InGaHf3N3SeBr [P-3], wavelength: 633, thickness: 10 / r2SCAN+rVV10, from the optical spectrum / Drude plasma energy ħω_p: 3.73 eV